Formula; Case; Functional; Remark; Result
a-InGaZnO4 slab with 6.9 surface OH per nm²; reaction Ru(PhEt)(Et-chd) → Ru(PhEt)* + Et-chd (Ru(PhEt)(Et-chd) = (1-ethyl-1,4-cyclohexadiene)(ethylbenzene)ruthenium), 1.16 nm² periodic slab model; optB88-vdW//r²SCAN+rVV10; "r2SCAN+rVV10 missed its lab check on barriers; a lower path may exist; one patch of a glass that a learned potential made; the saddle may be that of another motion; the slab has a lower form"; transition-state energy (relative to the separated reactants) 0.14 eV
bare Pt(111); "reaction MoCl5 → MoCl4* + Cl* at a full inhibitor layer of pyridine (bound by pyridine → C5H4N* + ½ H2; 4.2 per nm²), 1.67 nm² cell"; r²SCAN+rVV10; not checked against measurements; "transition-state energy (relative to the separated reactants) -1.30 eV; shift of the transition-state energy by the inhibitor (inhibited less uninhibited surface, each at its best site) 1.80 eV"
a-WO3 with 4.1 OH/nm² (W native oxide model); "reaction Ru(tmm)(CO)3 → Ru(tmm)(CO)2* + CO (Ru(tmm)(CO)3 = tricarbonyl(trimethylenemethane)ruthenium) at a full inhibitor layer of 3-hexyne (bound by hexyne + H* → C6H11*; 2.7 per nm²), 1.46 nm² periodic slab model"; optB88-vdW//r²SCAN+rVV10; "not checked against measurements; from a constrained structure, not a true saddle; one patch of a glass that a learned potential made"; "transition-state energy (relative to the separated reactants) 1.35 eV; activation barrier (from the adsorbed state) 2.24 eV; shift of the transition-state energy by the inhibitor (inhibited less uninhibited surface, each at its best site) 0.61 eV"
native oxide of molybdenum, modeled as amorphous MoO3 with 4.1 OH per nm²; "reaction O-H* + MoCl5 → O-MoCl4* + HCl at a full inhibitor layer of bis(dimethylamino)dimethylsilane (bound by SiMe2(NMe2)2 + H* → SiC4H12N* + C2H7N; 2.0 per nm²), less one molecule per cell,, 1.46 nm² periodic slab model"; rev-vdW-DF2//r²SCAN+rVV10; "not checked against measurements; one patch of a glass that a learned potential made; the reference layer relaxed to a lower form; the top may be a constrained point on the way into the layer"; "transition-state energy (relative to the separated reactants) -0.83 eV; shift of the transition-state energy by the inhibitor (inhibited less uninhibited surface, each at its best site) -0.61 eV"
bare Ru(0001); "reaction Ru(tmm)(CO)3 → Ru(tmm)(CO)2* + CO* (Ru(tmm)(CO)3 = tricarbonyl(trimethylenemethane)ruthenium) at a full inhibitor layer of CF3C2H4SH (bound by CF3C2H4SH → C3H4SF3* + ½ H2; 5.7 per nm²), 1.57 nm² cell"; r²SCAN+rVV10; "not checked against measurements; from a constrained structure, not a true saddle; the inhibitors move aside, over an unknown barrier"; "transition-state energy (relative to the separated reactants) 5.39 eV; activation barrier (from the adsorbed state) 5.70 eV; shift of the transition-state energy by the inhibitor (inhibited less uninhibited surface, each at its best site) 9.33 eV"
dried amorphous SiO2, with strained, exposed Si and 1.4 free OH per nm²; "reaction Ru(EtCp)2 → RuC14H17* + H* (Ru(EtCp)2 = bis(ethylcyclopentadienyl)ruthenium) at a full inhibitor layer of aniline (bound by aniline → C6H6N* + H*; 1.4 per nm²), less one molecule per cell,, 1.45 nm² cell"; rev-vdW-DF2//r²SCAN+rVV10; "not checked against measurements; an unconfirmed saddle; one patch of a glass that a learned potential made; the slab has a lower form"; transition-state energy (relative to the separated reactants) -0.38 eV
bare molybdenum(110); "reaction MoO2Cl2 → MoOCl2* + O* at a full inhibitor layer of butanethiol (bound by BuSH → C4H9S* + ½ H2; 5.9 per nm²), less one molecule per cell,, 1.54 nm² periodic slab model"; optB88-vdW//r²SCAN+rVV10; "not checked against measurements; from a constrained structure, not a true saddle; its electronic state is in doubt; the top may be a constrained point on the way into the layer"; "transition-state energy (relative to the separated reactants) -0.81 eV; shift of the transition-state energy by the inhibitor (inhibited less uninhibited surface, each at its best site) 3.82 eV"
clean distorted cubic-phase TaN(100); "reaction [C2H5O]* + Hf(NMe2)4 → NMe2* + [C2H5O]Hf(NMe2)3 (Hf(NMe2)4 = tetrakis(dimethylamido)hafnium) at a full inhibitor layer of ethanol (bound by EtOH → C2H5O* + ½ H2; 7.8 per nm²), less one molecule per cell,, 1.54 nm² periodic slab model"; optB88-vdW//r²SCAN+rVV10; "not checked against measurements; a structure isn't fully relaxed; from a constrained structure, not a true saddle; its electronic state is in doubt; the ideal slab's distortion is peculiar to this cell"; "transition-state energy (relative to the separated reactants) 4.18 eV; activation barrier (from the adsorbed state) 5.07 eV"
hydroxylated m-ZrO2(-111) with 4.5 × 10¹⁴ bridging OH/cm²; "reaction [C5H7O2]* + Zr(NMe2)4 → NMe2* + [C5H7O2]Zr(NMe2)3* (Zr(NMe2)4 = tetrakis(dimethylamido)zirconium) at a full inhibitor layer of acetylacetone (enol) (bound by Hacac + OH* → C5H7O2* + H2O; 3.0 per nm²), 1.33 nm² periodic slab model"; HSE06-D3(BJ)//r²SCAN+rVV10; "not checked against measurements; a higher saddle may lie on the way; an unconfirmed saddle"; "transition-state energy (relative to the separated reactants) 1.92 eV; activation barrier (from the adsorbed state) 2.62 eV"
bare copper(111); "reaction [C2H3O2]* + HfCp(OMe)3 → OMe* + [C2H3O2]Hf(C5H5)(OMe)2* (HfCp(OMe)3 = (cyclopentadienyl)trimethoxohafnium) at a full inhibitor layer of acetic acid (bound by AcOH → C2H3O2* + ½ H2; 6.7 per nm²), less one molecule per cell,, 1.48 nm² periodic slab model"; rev-vdW-DF2//r²SCAN+rVV10; not checked against measurements; "transition-state energy (relative to the separated reactants) 0.74 eV; activation barrier (from the adsorbed state) 1.37 eV; reaction energy (from the separated reactants to the adsorbed products) -0.41 eV"
bare tungsten(110); "reaction [C6H5N]H* + Ru(EtCp)2 → [C6H5N]Ru(EtCp)* + EtCpH (Ru(EtCp)2 = bis(ethylcyclopentadienyl)ruthenium) at a full inhibitor layer of aniline (bound by aniline → C6H6N* + ½ H2; 2.7 per nm²), 1.48 nm² periodic slab model"; rev-vdW-DF2//r²SCAN+rVV10; not checked against measurements; "transition-state energy (relative to the separated reactants) 2.50 eV; activation barrier (from the adsorbed state) 3.37 eV; reaction energy (from the separated reactants to the adsorbed products) 2.46 eV"
pristine NiAl(110); "reaction MoCl5 → MoCl4* + Cl* at a full inhibitor layer of butanethiol (bound by BuSH → C4H9S* + ½ H2; 6.5 per nm²), 0.92 nm² periodic slab model"; r²SCAN+rVV10; "not checked against measurements; a higher saddle may lie on the way; a surface atom is drawn up, over an unknown barrier; an unconfirmed saddle; the inhibitors move aside, over an unknown barrier"; transition-state energy (relative to the separated reactants) 0.60 eV
(0001) facet of wurtzite-type ZnO bearing 5.6 bridging hydroxyl (OH) groups per square nanometer; "reaction [C6H6N]* + MoO2Cl2 → Cl* + [C6H6N]MoO2Cl at a full inhibitor layer of aniline (bound by aniline + OH* → C6H6N* + H2O; 4.9 per nm²), less one molecule per cell,, 1.44 nm² periodic slab model"; optB88-vdW//r²SCAN+rVV10; "not checked against measurements; an unconfirmed saddle; the polar slab has an unscreened field"; "transition-state energy (relative to the separated reactants) -0.47 eV; activation barrier (from the adsorbed state) 0.10 eV"
clean CoSi2(111) terminated by a Si-Co-Si trilayer; "reaction [C4H9S]* + HfCl4 → Cl* + [C4H9S]HfCl3 at a full inhibitor layer of butanethiol (bound by BuSH → C4H9S* + H*; 3.6 per nm²), less one molecule per cell,, 1.10 nm² periodic slab model"; optB88-vdW//r²SCAN+rVV10; not checked against measurements; "transition-state energy (relative to the separated reactants) -0.33 eV; activation barrier (from the adsorbed state) 0.49 eV; reaction energy (from the separated reactants to the adsorbed products) -0.40 eV; reaction energy (from the separated reactants to the separated products) 1.11 eV"
hydroxylated hexagonal La2O3(0001), with 10.0 OH per nm²; reaction MoO2Cl2 → MoO2Cl* + Cl*, 1.20 nm² cell; r²SCAN+rVV10; "this method missed its lab check on barriers; a higher saddle may lie on the way; an unconfirmed saddle; other bonds change too; the slab has a lower form; the surface has many forms, and lower ones may exist"; transition-state energy (relative to the separated reactants) -3.05 eV
bare tetragonal W2N(001), β-Mo2N-type; "reaction Ru(EtCp)2 → C14H17Ru* + H* (by C-H scission, with the H going to the surface's N; Ru(EtCp)2 = bis(ethylcyclopentadienyl)ruthenium), 1.46 nm² periodic slab model"; optB88-vdW//r²SCAN+rVV10; "r2SCAN+rVV10 missed its lab check on barriers; crowded by its periodic images; its electronic state is in doubt; the slab has a lower form"; transition-state energy (relative to the separated reactants) -1.68 eV
amorphous HfO2 with 6.7 OH per nm²; "reaction O-H* + Hf(OiPr)4 → O-Hf(OiPr)3* + iPrOH (Hf(OiPr)4 = tetraisopropoxohafnium) at a full inhibitor layer of (dimethylamino)trimethylsilane (bound by SiMe3(NMe2) + H* → SiC3H9* + C2H7N; 2.5 per nm²), less one molecule per cell,, 1.19 nm² cell"; optB88-vdW//r²SCAN+rVV10; "not checked against measurements; one patch of a glass that a learned potential made"; "transition-state energy (relative to the separated reactants) -1.39 eV; activation barrier (from the adsorbed state) 0.20 eV; shift of the transition-state energy by the inhibitor (inhibited less uninhibited surface, each at its best site) 1.20 eV; reaction energy (from the separated reactants to the adsorbed products) -1.58 eV; reaction energy (from the separated reactants to the separated products) -1.09 eV"
pristine TiN(100); "reaction InMe3 → C3H8In* + H* (by C-H scission, on the surface's metal atoms; InMe3 = trimethylindium) at a full inhibitor layer of butanethiol (bound by BuSH → C4H9S* + ½ H2; 5.6 per nm²), less one molecule per cell,, 1.78 nm² periodic slab model"; rev-vdW-DF2//r²SCAN+rVV10; "not checked against measurements; from a constrained structure, not a true saddle; the reference layer relaxed to a lower form"; "transition-state energy (relative to the separated reactants) 2.38 eV; shift of the transition-state energy by the inhibitor (inhibited less uninhibited surface, each at its best site) 1.69 eV"
bare cobalt(0001); "reaction C4H7O* + H2 → butanal + H* at a full inhibitor layer of butanal (bound by butanal → C4H7O* + ½ H2; 6.1 per nm²), 1.47 nm² periodic slab model"; rev-vdW-DF2//r²SCAN+rVV10; "r2SCAN+rVV10 missed its lab check on layers' densities and losses; a higher saddle may lie on the way; the reference surface relaxed to a lower form; the surface rearranged as it relaxed"; transition-state energy (relative to the separated reactants) 0.08 eV
a-Al2O3 slab with 7.2 surface OH per nm²; "reaction O-[C6H12BO2]* + MoO2Cl2 → O-MoOCl2(O[C6H12BO2])* at a full inhibitor layer of pinacolborane (bound by HBpin + H* → BC6H12O2* + H2; 2.7 per nm²), less one molecule per cell,, 1.11 nm² periodic slab model"; ωB97M-V//r²SCAN+rVV10; "not checked against measurements; one patch of a glass that a learned potential made; the slab has a lower form"; "transition-state energy (relative to the separated reactants) 0.73 eV; activation barrier (from the adsorbed state) 2.31 eV; reaction energy (from the separated reactants to the adsorbed products) -0.30 eV"
bare C54-TiSi2(001); "reaction Ru(PhEt)(Et-chd) → C16H21Ru* + H* (by C-H scission, with further changes of bonds; Ru(PhEt)(Et-chd) = (1-ethyl-1,4-cyclohexadiene)(ethylbenzene)ruthenium), 1.57 nm² cell"; rev-vdW-DF2//r²SCAN+rVV10; "r2SCAN+rVV10 missed its lab check on barriers; a lower path may exist; crowded by its periodic images; other bonds change too; the slab has a lower form"; transition-state energy (relative to the separated reactants) -2.54 eV
wz-CoO(0001) with 5.7 bridging OH nm⁻², as a model of the native oxide on cobalt; "reaction C3H9OSi* + H2O → C3H10OSi + OH* at a full inhibitor layer of (dimethylamino)trimethylsilane (bound by SiMe3(NMe2) + H* → SiC3H9* + C2H7N; 2.8 per nm²), 1.40 nm² periodic slab model"; rev-vdW-DF2//r²SCAN+rVV10; "r2SCAN+rVV10 missed its lab check on layers' densities and losses; a higher saddle may lie on the way; the saddle may be that of another motion; the top comes before the co-reactant splits; this method nearly closes the oxide's gap"; transition-state energy (relative to the separated reactants) 0.29 eV
rutile SnO2(110) terminated by 4.7 terminal and 4.7 bridging OH groups per nm²; "reaction O-H* + Ru(EtCp)2 → O-Ru(EtCp)* + EtCpH (Ru(EtCp)2 = bis(ethylcyclopentadienyl)ruthenium) at a full inhibitor layer of (dimethylamino)trimethylsilane (bound by SiMe3(NMe2) + H* → SiC3H9* + C2H7N; 2.3 per nm²), 1.29 nm² periodic slab model"; HSE06-D3(BJ)//r²SCAN+rVV10; "not checked against measurements; from a constrained structure, not a true saddle; its electronic state is in doubt; sensitive to the slab's thickness"; "transition-state energy (relative to the separated reactants) 6.02 eV; activation barrier (from the adsorbed state) 6.58 eV; shift of the transition-state energy by the inhibitor (inhibited less uninhibited surface, each at its best site) 4.44 eV"